First-principles data

r2SCAN+rVV10 gives a shorted capacitor of wurtzite Al0.67Sc0.33N (0001) between Pt(111) electrodes (8 cation planes thick, ordered alloy with zigzag chains of the rarer cation, fcc Pt strained to fit the film, abrupt single-domain model, with W in place of the metal of the electrode's first plane at its top interface, polarized away from the top interface, at the interface that the polarization points away from) (remark: not checked against measurements) a distance from the film's outermost cations to the electrode's first plane of 2.46 Å, a buckling of the electrode's first plane of 0.07 Å, a Bader charge of the nearer half of the electrode of 4.25 e/nm², a mean Bader charge of the film's outermost N of -2.00 e and a greatest height of the film's N beyond its outermost cations of 0.86 Å.
r2SCAN+rVV10 gives a shorted FeCAP made of (111)-oriented Pca21 Hf₀.₅Zr₀.₅O₂ and Ru(0001) electrodes (6 cation planes thick, ordered alloy, hcp Ru strained to fit the film, abrupt single-domain model, polarization counted from cubic fluorite, with Zn in place of all the outermost cations and 1 O removed for each outermost cation at its top interface, polarized away from the top interface, at the interface that the polarization points toward) (remark: not checked against measurements) a distance from the film's outermost cations to the electrode's first plane of 2.85 Å, a buckling of the electrode's first plane of 0.17 Å, a Bader charge of the nearer half of the electrode of -0.46 e/nm², a mean Bader charge of the film's outermost O of -1.28 e and a greatest height of the film's O beyond its outermost cations of 0.83 Å.
r2SCAN+rVV10 gives a shorted FeCAP made of (001)-oriented Pca21 Hf₀.₅Zr₀.₅O₂ and W(110) electrodes (8 cation planes thick, ordered alloy, bcc W strained to fit the film, abrupt single-domain model, polarization counted from cubic fluorite, with Mo in place of all the outermost cations and 1 O added for each outermost cation at its top interface, polarized toward the top interface, at the interface that the polarization points away from) (remark: not checked against measurements) a distance from the film's outermost cations to the electrode's first plane of 2.81 Å, a buckling of the electrode's first plane of 0.25 Å, a Bader charge of the nearer half of the electrode of 3.34 e/nm², a mean Bader charge of the film's outermost O of -1.25 e and a greatest height of the film's O beyond its outermost cations of 1.49 Å.
r2SCAN+rVV10 predicts that a KNbO₃(001) thin-film capacitor (polar tetragonal P4mm phase) with Ir-terminated IrAl(001) electrodes at zero bias (short circuit) (16 cation planes thick, ending in NbO2 below and KO above, CsCl-type IrAl strained to fit the film, abrupt single-domain model, polarized toward the top interface, at the interface that the polarization points toward) (remark: not checked against measurements; the electrode is strained by up to 6.1%) has a distance from the film's outermost cations to the electrode's first plane of 2.56 Å, a buckling of the electrode's first plane of 0.22 Å, a Bader charge of the nearer half of the electrode of 0.31 e/nm², a mean Bader charge of the film's outermost O of -1.12 e and a greatest height of the film's O beyond its outermost cations of 0.27 Å.